First-principles data

- ordered Cd$_{0.8}$Zn$_{0.2}$S (No. 82): vdW-DF calculated widest gap near the Fermi level 1.442 eV, calculated gap between filled and empty levels 1.442 eV
- Cu2 Ge1 Te3 (No. 43), neutral vacancy on the Cu sublattice (VCu) (site 2 of 3), 24-atom cell, from the pure elements: MACE-MPA-0 (machine-learned potential) defect formation energy 0.51 eV